Computed values

Crystal, Case, Theory, Remark, Result
"methyl-terminated amorphous SiO2 with residual OH (2.8 Si-CH3 and 1.4 OH per nm²), a model of SiOCH", "tricarbonyl(2,3-dimethylbutadiene)ruthenium adsorbed on a full inhibitor layer of bis(dimethylamino)dimethylsilane (bound by SiMe2(NMe2)2 + H* → SiC4H12N* + C2H7N; 0.7 per nm²), lateral cell area 1.45 nm², under 10 Pa of gas", transition-state theory on optB88-vdW//r2SCAN+rVV10, not checked against measurements; one patch of a glass that a learned potential made; the slab may have a lower form; with estimated vibrations, "log10 of the fractional coverage of physisorbed or chemisorbed intact molecules in equilibrium with the gas at 250 °C, not counting reactions -7.4"
"amorphous Si3N4 with 4.3 NH2 and 4.3 NH per nm², carrying the product of N-H* + Ru(EtCp)(dmpd) → N-Ru(EtCp)* + Hdmpd", "H2 adsorbed, 1.16 nm² cell, gas at 10 Pa", transition-state theory on optB88-vdW//r2SCAN+rVV10, not checked against measurements; includes a rearrangement of the surface; one patch of a glass that a learned potential made; the precursor's own reaction is doubtful; the reference surface relaxed to a lower form; the slab has a lower form, "log10 of the fractional coverage of physisorbed or chemisorbed intact molecules in equilibrium with the gas at 250 °C, not counting reactions -9.1"
Cu(111) (clean surface), "tricarbonyl(trimethylenemethane)ruthenium adsorbed on a full inhibitor layer of aniline (bound by aniline → C6H6N* + ½ H2; 5.4 per nm²), less one molecule per cell,, lateral cell area 1.48 nm², under 10 Pa of gas", transition-state theory on optB88-vdW//r2SCAN+rVV10, not checked against measurements; with estimated vibrations, "log10 of the fractional coverage of physisorbed or chemisorbed intact molecules in equilibrium with the gas at 250 °C, not counting reactions -8.3"
H-passivated Si(100)-2×1 with each dimer atom bonded to one H, "tetrakis(dimethylamido)molybdenum adsorbed, lateral cell area 1.18 nm², under 10 Pa of gas", transition-state theory on r2SCAN+rVV10, not checked against measurements; an electron probably moves on adsorption, "log10 of the fractional coverage of physisorbed or chemisorbed intact molecules in equilibrium with the gas at 250 °C, not counting reactions -8.3"
bare Mo(110), "tricarbonyl(cycloheptatriene)molybdenum adsorbed on a full inhibitor layer of butanethiol (bound by BuSH → C4H9S* + ½ H2; 5.9 per nm²), less one molecule per cell,, 1.54 nm² cell, gas at 10 Pa", transition-state theory on optB88-vdW//r2SCAN+rVV10, not checked against measurements; with estimated vibrations, "log10 of the fractional coverage of physisorbed or chemisorbed intact molecules in equilibrium with the gas at 250 °C, not counting reactions -6.1"
clean amorphous Al2O3, "MoO2Cl2 adsorbed on a full inhibitor layer of (dimethylamino)trimethylsilane (bound by SiMe3(NMe2) → SiC4H12N* + CH3*; 0.9 per nm²), lateral cell area 1.11 nm², under 10 Pa of gas", transition-state theory on HSE06-D3(BJ)//r2SCAN+rVV10, not checked against measurements; one patch of a glass that a learned potential made; with estimated vibrations, "log10 of the fractional coverage of physisorbed or chemisorbed intact molecules in equilibrium with the gas at 400 °C, not counting reactions -3.2"
bare W(110), "tetrakis(ethylmethylamido)hafnium adsorbed on a full inhibitor layer of aniline (bound by aniline → C6H6N* + ½ H2; 2.0 per nm²), 1.48 nm² cell, gas at 10 Pa", transition-state theory on optB88-vdW//r2SCAN+rVV10, not checked against measurements; with estimated vibrations, "log10 of the fractional coverage of physisorbed or chemisorbed intact molecules in equilibrium with the gas at 250 °C, not counting reactions -5.0"
Co(0001) (clean surface), "tricarbonyl(trimethylenemethane)ruthenium adsorbed on a full inhibitor layer of acetylacetone (enol) (bound by Hacac → C5H7O2* + ½ H2; 2.7 per nm²), lateral cell area 1.47 nm², under 10 Pa of gas", transition-state theory on optB88-vdW//r2SCAN+rVV10, not checked against measurements; with estimated vibrations, "log10 of the fractional coverage of physisorbed or chemisorbed intact molecules in equilibrium with the gas at 250 °C, not counting reactions -8.4"
"amorphous MoO3 surface bearing 4.1 OH groups per square nanometer, a model of the native oxide on Mo metal", "acetic acid adsorbed, lateral cell area 1.46 nm², under 10 Pa of gas", transition-state theory on r2SCAN+rVV10, not checked against measurements; one patch of a glass that a learned potential made, "log10 of the fractional coverage of physisorbed or chemisorbed intact molecules in equilibrium with the gas at 250 °C, not counting reactions -2.8"
hydroxylated m-ZrO2(-111) with 4.5 × 10¹⁴ bridging OH/cm², "tetrakis(dimethylamido)hafnium adsorbed on a full inhibitor layer of ethanol (bound by EtOH + OH* → C2H5O* + H2O; 4.5 per nm²), less one molecule per cell,, lateral cell area 1.33 nm², under 10 Pa of gas", transition-state theory on r2SCAN+rVV10, not checked against measurements; with estimated vibrations, "log10 of the fractional coverage of physisorbed or chemisorbed intact molecules in equilibrium with the gas at 250 °C, not counting reactions -7.8"
bare Ru(0001), "bis(ethylcyclopentadienyl)ruthenium adsorbed on a full inhibitor layer of N,N-dimethylaniline (bound by PhNMe2 → C8H10N* + ½ H2; 1.9 per nm²), less one molecule per cell,, 1.57 nm² cell, gas at 10 Pa", transition-state theory on rev-vdW-DF2//r2SCAN+rVV10, not checked against measurements; with estimated vibrations, "log10 of the fractional coverage of physisorbed or chemisorbed intact molecules in equilibrium with the gas at 250 °C, not counting reactions -6.8"
a-HfO2 slab with 6.7 surface OH per nm², "HfI4 adsorbed on a full inhibitor layer of acetic acid (bound by AcOH + OH* → C2H3O2* + H2O; 6.7 per nm²), lateral cell area 1.19 nm², under 10 Pa of gas", transition-state theory on HSE06-D3(BJ)//r2SCAN+rVV10, not checked against measurements; one patch of a glass that a learned potential made; with estimated vibrations, "log10 of the fractional coverage of physisorbed or chemisorbed intact molecules in equilibrium with the gas at 250 °C, not counting reactions 0.0"
a-TiO2 slab with 4.1 surface OH per nm², "tricarbonyl(trimethylenemethane)ruthenium adsorbed on a full inhibitor layer of pyridine (bound by pyridine + H* → C5H6N*; 1.4 per nm²), less one molecule per cell,, lateral cell area 1.46 nm², under 10 Pa of gas", transition-state theory on rev-vdW-DF2//r2SCAN+rVV10, not checked against measurements; one patch of a glass that a learned potential made; with estimated vibrations, "log10 of the fractional coverage of physisorbed or chemisorbed intact molecules in equilibrium with the gas at 250 °C, not counting reactions -9.1"
"TiN (100), bare", "bis(ethylbenzene)molybdenum adsorbed on a full inhibitor layer of trimethoxy(propyl)silane (bound by Si(nPr)(OMe)3 → SiC5H13O2* + CH3O*; 1.7 per nm²), lateral cell area 1.78 nm², under 10 Pa of gas", transition-state theory on r2SCAN+rVV10, not checked against measurements; with estimated vibrations, "log10 of the fractional coverage of physisorbed or chemisorbed intact molecules in equilibrium with the gas at 250 °C, not counting reactions -9.3"
a-Ta2O5 slab with 4.7 surface OH per nm², "tricarbonyl(2,3-dimethylbutadiene)ruthenium adsorbed, lateral cell area 1.27 nm², under 10 Pa of gas", transition-state theory on rev-vdW-DF2//r2SCAN+rVV10, not checked against measurements; one patch of a glass that a learned potential made; the slab has a lower form, "log10 of the fractional coverage of physisorbed or chemisorbed intact molecules in equilibrium with the gas at 250 °C, not counting reactions -5.9"